{"formula": "Zn8Ge4Si4AsP15", "sg": "P1", "xc": "r²SCANh", "magnetization M [μ_B/atom]": 0.00}
{"formula": "CuNi2Co2", "sg": "P-3m1", "xc": "r2SCAN", "remark": "the magnetic order is undecided", "magnetization M [μ_B/atom]": 0.00}
{"formula": "erbium titanate", "sg": "Fd-3m", "xc": "r²SCAN+rVV10", "remark": "4f moments left out", "magnetization M [μ_B/atom]": 0.00}
{"formula": "Al2CaGe2O8", "sg": "P-3", "xc": "HSE06", "magnetization M [μ_B/atom]": 0.00}
{"formula": "La3NbSb5", "sg": "P63/mcm", "xc": "r²SCAN+rVV10", "magnetization M [μ_B/atom]": 0.00}
{"formula": "ZnMg2O3", "sg": "P-3m1", "xc": "r²SCANh", "magnetization M [μ_B/atom]": 0.00}
{"formula": "InY24La7O48", "sg": "R-3", "xc": "HSE06", "magnetization M [μ_B/atom]": 0.00}
{"formula": "HgIn4As4Se", "sg": "R3m", "xc": "r²SCANh", "magnetization M [μ_B/atom]": 0.00}
{"formula": "TlSbO2", "sg": "C2/c", "xc": "rev-vdW-DF2", "magnetization M [μ_B/atom]": 0.00}
{"formula": "HfReMn", "sg": "Amm2", "xc": "r2SCAN", "magnetization M [μ_B/atom]": 0.00}
{"formula": "barium zinc niobate", "sg": "Cmmm", "xc": "r2SCAN", "magnetization M [μ_B/atom]": 0.00}
{"formula": "MgNi2O4", "sg": "I41/amd", "xc": "r²SCAN+U+rVV10", "magnetization M [μ_B/atom]": 0.29}
{"formula": "Ga15Cu32MnSc16", "sg": "Im-3m", "xc": "r2SCAN", "magnetization M [μ_B/atom]": 0.00}
{"formula": "Zr3Ir5Be2", "sg": "P4/mbm", "xc": "r2SCAN", "magnetization M [μ_B/atom]": 0.00}
{"formula": "Y3Zn4Si4", "sg": "Immm", "xc": "r2SCAN", "magnetization M [μ_B/atom]": 0.00}
{"formula": "ScAu", "sg": "Pm-3m", "xc": "r2SCAN", "magnetization M [μ_B/atom]": 0.00}
{"formula": "TiSi2O6", "sg": "C2", "xc": "HSEsol", "magnetization M [μ_B/atom]": 0.00}
{"formula": "Nb3Mo3AlSn", "sg": "R3", "xc": "r2SCAN", "magnetization M [μ_B/atom]": 0.00}
{"formula": "MoVB2", "sg": "Amm2", "xc": "r²SCAN+rVV10", "magnetization M [μ_B/atom]": 0.00}
{"formula": "Pd7Te3", "sg": "C2/m", "xc": "r2SCAN", "magnetization M [μ_B/atom]": 0.00}
{"formula": "HfMoN2", "sg": "P63/mmc", "xc": "HSE06", "magnetization M [μ_B/atom]": 0.25}
{"formula": "Ca3Pd2Zn3", "sg": "Cmcm", "xc": "r2SCAN", "magnetization M [μ_B/atom]": 0.00}
{"formula": "CaPdGa2", "sg": "Cmcm", "xc": "r²SCAN+rVV10", "magnetization M [μ_B/atom]": 0.00}
{"formula": "Fe7Mn6", "sg": "C2/m", "xc": "r2SCAN", "magnetization M [μ_B/atom]": 1.67}
{"formula": "ZrHfP", "sg": "Pnnm", "xc": "r2SCAN", "magnetization M [μ_B/atom]": 0.00}
{"formula": "ScAg40Sb7S32", "sg": "Cm", "xc": "r²SCANh", "magnetization M [μ_B/atom]": 0.00}
{"formula": "AlHf3N", "sg": "Cmcm", "xc": "r2SCAN", "magnetization M [μ_B/atom]": 0.00}
{"formula": "GaTi8C4", "sg": "I4/m", "xc": "r2SCAN", "magnetization M [μ_B/atom]": 0.00}
{"formula": "clinopyroxene CoSrGe2O6", "xc": "r2SCAN", "magnetization M [μ_B/atom]": 0.00}
{"formula": "ZnLi2Si", "sg": "P6_3/mmc", "xc": "r2SCAN", "magnetization M [μ_B/atom]": 0.00}
{"formula": "Cu2AgPS4", "sg": "Pmn2_1", "xc": "HSE06+D3", "magnetization M [μ_B/atom]": 0.00}
{"formula": "Y5Li3S8", "sg": "R-3m", "xc": "r²SCAN+rVV10", "magnetization M [μ_B/atom]": 0.00}